Calculated properties

Task: estimate the LAK result for a sheet of Sn2SSe (on the lattice of Ge2SSe).
Answer: mean electron effective mass 1.30 m_e

Q: What does DFT (PBEsol) give for cubic RbBiO3 [Pm-3m, No. 221] (uniaxially strained by -2.4% along [110])?
A: The density of states within about 0.2 eV of the Fermi level is 0.413 states/eV per atom, the energy relative to the unstrained cell is 4.577 meV/atom and the uniaxial stress, positive in tension is -3.897 GPa.

Task: estimate the DFT (PBEsol) result for cubic Co2RuAl [Fm-3m, No. 225].
Answer: formation energy -0.13 eV/atom

Q: What does HSE06@PBE give for hexagonal La2O2S [P-3m1, No. 164] (uniaxially strained by -2.4% along [0001])?
A: The calculated smallest direct gap is 5.002 eV.